DFT results

Pd2Si [Fm-3m, cubic], substitutional As impurity at the Si site, substituted fraction x = 1/8; optB88-vdW; average DOS within approximately ±0.4 eV of the Fermi level: 0.497 states/eV per atom